{"formula": "amorphous InGaZnO4 of low density (5.24 g/cm³)", "case": "O atom (bonded to 2 In and 1 Ga; 2.74 Å from the defect) at an O vacancy (charge +2; the missing O was bonded to 2 In and 1 Ga; nearest metals In at 2.4 Å, Ga at 2.5 Å, In at 2.6 Å, Ga at 3.2 Å and In at 3.4 Å)", "xc": "r2SCAN meta-GGA", "remark": "such values missed their lab check; a learned potential made the glass", "¹⁷O quadrupole coupling constant (C_Q) [MHz]": 4.37, "quadrupolar asymmetry parameter η_Q": 0.74}